DFT results

[PBEsol on HSE06 geometries] α-Al2O3 (R-3c), Re_Al center, charge +1, spin 3/2, about C3 symmetry, nucleus: O with 3 Al at 1.86 to 2.01 Å and 1 Re at 1.98 Å, 1.98 Å from the atom with the most spin, mean of 3 alike: isotropic ¹⁷O hyperfine constant A_iso = -0.53 MHz, anisotropic part b of the ¹⁷O hyperfine interaction (A∥ = a_iso + 2b) = 3.34 MHz, net unpaired spin inside the atomic Voronoi polyhedron = 0.148 electrons
[DD-PBE0 on HSE06 geometries] monoclinic ZrO2 (P21/c), Ir_Zr center, charge +1, spin 1, about C1 symmetry, nucleus: O with 1 Ir at 1.98 Å and 2 Zr at 2.20 to 2.22 Å, 1.98 Å from the atom with the most spin (remark: the ground state is unsure): isotropic ¹⁷O hyperfine constant A_iso = -4.63 MHz, anisotropic part b of the ¹⁷O hyperfine interaction (A∥ = a_iso + 2b) = -9.53 MHz, electric quadrupole interaction constant eQV_zz/h of O-17 = -6.57 MHz, net unpaired spin inside the atomic Voronoi polyhedron = 0.108 electrons
[r2SCAN on HSE06 geometries] o-HfO2 (Pca21), Y_Hf center, charge +1, spin 1, about C1 symmetry, nucleus: O with 3 Hf at 2.06 to 2.30 Å and 1 O at 2.32 Å, 2.81 Å from the atom with the most spin (remark: a lower, rearranged state exists; the defect's images may have set the spin's place; the electron may be partly the host's own; in a test radical the isotropic part was over 25% off the all-electron value): isotropic ¹⁷O hyperfine constant A_iso = -29.8 MHz, anisotropic part b of the ¹⁷O hyperfine interaction (A∥ = a_iso + 2b) = -28.9 MHz
[DD-PBE0 on HSE06 geometries] rutile GeO2 (P42/mnm), vanadium atom occupying a germanium lattice site, charge 0, spin 1/2, about D2h symmetry, nucleus: O with 3 Ge at 1.88 to 1.91 Å, 3.34 Å from the atom with the most spin, mean of 4 alike: isotropic ¹⁷O hyperfine constant A_iso = -0.52 MHz, anisotropic part b of the ¹⁷O hyperfine interaction (A∥ = a_iso + 2b) = -0.27 MHz, electric quadrupole interaction constant eQV_zz/h of O-17 = 8.00 MHz, net unpaired spin inside the atomic Voronoi polyhedron = 0.001 electrons
[DD-PBE0 on HSE06 geometries] HfSiO4 (I41/amd), (F_O–Y_Hf) defect complex, charge +1, spin 1/2, about Cs symmetry, nucleus: O with 1 Si at 1.60 Å and 2 Hf at 2.14 to 2.30 Å, 2.66 Å from the atom with the most spin, mean of 2 alike: isotropic ¹⁷O hyperfine constant A_iso = -3.31 MHz, anisotropic part b of the ¹⁷O hyperfine interaction (A∥ = a_iso + 2b) = -9.89 MHz, net unpaired spin inside the atomic Voronoi polyhedron = 0.054 electrons
[DD-PBE0 on HSE06 geometries] HfZrO4 (Pc), F on O's site next to Ga on Hf's site, polar orthorhombic phase, Hf and Zr in alternate (001) planes, charge -1, spin 1/2, on the O site with 2 Hf and 1 Zr at a mean 2.11 Å, about C1 symmetry, nucleus: O with 1 Ga at 1.98 Å, 2 Zr at 2.15 to 2.21 Å and 1 Hf at 2.21 Å, 1.98 Å from the atom with the most spin (remark: this charge is never the stable one): isotropic ¹⁷O hyperfine constant A_iso = -77.9 MHz, anisotropic part b of the ¹⁷O hyperfine interaction (A∥ = a_iso + 2b) = -7.58 MHz, electric quadrupole interaction constant eQV_zz/h of O-17 = 1.34 MHz, net unpaired spin inside the atomic Voronoi polyhedron = 0.057 electrons
[r2SCAN on HSE06 geometries] beta-Ga2O3 (C2/m), Ir on Ga's site, charge +2, spin 1, on the Ga site with 6 O at a mean 2.00 Å, about Cs symmetry, nucleus: O with 1 Ir at 1.93 Å and 3 Ga at 1.94 to 2.22 Å, 1.93 Å from the atom with the most spin (remark: in a test radical the isotropic part was over 25% off the all-electron value): isotropic ¹⁷O hyperfine constant A_iso = -7.19 MHz, anisotropic part b of the ¹⁷O hyperfine interaction (A∥ = a_iso + 2b) = 4.63 MHz
[PBEsol on HSE06 geometries] hexagonal La2O3 (P-3m1), Ge on La's site next to Si on La's site, charge -1, spin 1/2, about C1 symmetry, nucleus: O with 3 La at 2.24 to 2.32 Å, 3.15 Å from the atom with the most spin (remark: this charge is never the stable one): isotropic ¹⁷O hyperfine constant A_iso = -10.4 MHz, anisotropic part b of the ¹⁷O hyperfine interaction (A∥ = a_iso + 2b) = -2.11 MHz, electric quadrupole interaction constant eQV_zz/h of O-17 = 1.08 MHz, net unpaired spin inside the atomic Voronoi polyhedron = 0.024 electrons
[HSE06] C-type Y2O3, (Ca_Y–Si_Y) defect complex, charge -1, spin 1/2, on the Y site with 6 O at a mean 2.28 Å and the Y site with 6 O at a mean 2.28 Å, about C1 symmetry, nucleus: O with 4 Y at 2.22 to 2.37 Å, 2.37 Å from the atom with the most spin (remark: this charge is never the stable one): isotropic ¹⁷O hyperfine constant A_iso = -17.1 MHz, anisotropic part b of the ¹⁷O hyperfine interaction (A∥ = a_iso + 2b) = -3.08 MHz, electric quadrupole interaction constant eQV_zz/h of O-17 = -0.92 MHz, asymmetry parameter η = 0.42, net unpaired spin inside the atomic Voronoi polyhedron = 0.060 electrons, l = 0 projected spin population in the atom's PAW sphere = 0.002 electrons
[PBEsol on HSE06 geometries] α-quartz SiO2 (P3221), Zr on Si's site next to interstitial Na, charge 0, spin 1/2, about C1 symmetry, nucleus: O with 1 Si at 1.59 Å, 1 Zr at 2.06 Å and 1 Na at 2.25 Å, 2.06 Å from the atom with the most spin (remark: this charge is never the stable one): isotropic ¹⁷O hyperfine constant A_iso = -8.43 MHz, anisotropic part b of the ¹⁷O hyperfine interaction (A∥ = a_iso + 2b) = -3.07 MHz, electric quadrupole interaction constant eQV_zz/h of O-17 = -2.65 MHz, net unpaired spin inside the atomic Voronoi polyhedron = 0.052 electrons
[PBEsol on HSE06 geometries] tetragonal SrTiO3 (I4/mcm), F on O's site next to Mg on Ti's site, charge 0, spin 1/2, on the O site with 4 Sr and 2 Ti at a mean 2.49 Å, about C1 symmetry, nucleus: O with 1 Ti at 2.02 Å, 1 Mg at 2.04 Å and 3 Sr at 2.72 to 2.83 Å, with the most spin (remark: this charge is never the stable one; some of the distortion may be the host's own): isotropic ¹⁷O hyperfine constant A_iso = -15.1 MHz, anisotropic part b of the ¹⁷O hyperfine interaction (A∥ = a_iso + 2b) = -62.0 MHz, electric quadrupole interaction constant eQV_zz/h of O-17 = -6.89 MHz, net unpaired spin inside the atomic Voronoi polyhedron = 0.427 electrons
[HSE06] MgO (Fm-3m), Li on Mg's site next to a vacancy of Mg, charge 0, spin 1/2, about C2v symmetry, nucleus: O with 1 O at 1.33 Å, 1 Li at 2.07 Å and 2 Mg at 2.32 Å, with the most spin, mean of 2 alike: isotropic ¹⁷O hyperfine constant A_iso = -46.2 MHz, anisotropic part b of the ¹⁷O hyperfine interaction (A∥ = a_iso + 2b) = -83.4 MHz, net unpaired spin inside the atomic Voronoi polyhedron = 0.471 electrons, l = 0 projected spin population in the atom's PAW sphere = 0.009 electrons, PAW-sphere p spin population of the atom = 0.389 electrons